First-principles data

formula & symmetry & theory & result \\
\hline
Ga4TeSe3 & P63mc & HSE06 with spin-orbit coupling where it matters, averaged at 300 K, over all directions & mean hole mass in HSE06 0.29 mₑ \\
(110)-oriented B2 MgSc surface & - & DFT-r2SCAN & surface energy 1.09 J/m2 \\